First-principles data

| crystal | system | theory | remark | result |
|---|---|---|---|---|
| amorphous In-Ga oxide (In:Ga = 1:1) | O atom (bonded to 2 In and 2 Ga at 1.90 to 2.15 Å), defect-free, quenched sample 2 | DFT (r2SCAN) | such values missed their lab check; a learned potential made the glass | C_Q(¹⁷O) 1.70 MHz; η (EFG) 0.71 |
| the reaction NH* + O* → OH* + N* on Al/Ir-terminated IrAl(110) | - | r2SCAN+rVV10//rev-vdW-DF2 | not checked against measurements | energy of reaction with all species adsorbed separately 0.78 eV |